Simulation summary

According to DFT (PBEsol), neutral V_O (site 2 of 3) in Ruddlesden-Popper SrGd2Al2O7 (calculated in a cell of 48 atoms) has a maximum displacement of a host atom from its unrelaxed position of 0.067 Å.